Simulation summary

## monoclinic Ga3NPAs (No. 8)
HSE results
calculated band gap: 0.47 eV

## orthorhombic Ir6Zn3AlGa2 (No. 71)
GGA-PBEsol results
longitudinal sound velocity vl (polycrystalline): 5.038 km s⁻¹
isotropic aggregate VS: 2.685 km s⁻¹
θD from elastic constants: 375.6 K

## Ag2ZnSiSe3S (P1)
HSE results
conduction-band effective mass: 0.17 mₑ

## tetragonal Zr2AgCu (No. 99)
BEEF-vdW results
DOS near EF (about ±0.4 eV): 0.581 states/eV per atom